Computed values

r²SCAN gives Y4Au5In [P4/mmm, #123] a computed energy gap of 0.0 eV.
r²SCAN gives S substituting for C in Zr2C [C2/m] (1 in 12) a substitution energy of -0.9 eV.
optB86b-vdW gives Ba2PbZr3O9 [C2] a computed energy gap of 3.4 eV.
LDA gives Ge_{Si} (next to 3 Ni and 6 Ti) in TiNiSi [P-62m, #189] (1 out of 9) a density of electronic states g(E) within roughly 0.4 eV on either side of the Fermi level of 0.694 states/eV per atom.
r²SCAN predicts that Sr2MgS2Br2 [I4/mmm] has a computed energy gap of 3.1 eV.
HSE06 predicts that PdFe3CuNi2 [P1, #1] has a magnetic moment of 1.6 μB/atom.
LDA gives In5Sn [R32, #155] a density of electronic states g(E) within roughly 0.2 eV on either side of the Fermi level of 0.492 states/eV per atom.
HSE06 gives As substituting for N in MgHf3N [Cmcm] (25% As) a density of electronic states g(E) within roughly 0.4 eV on either side of the Fermi level of 0.401 states/eV per atom.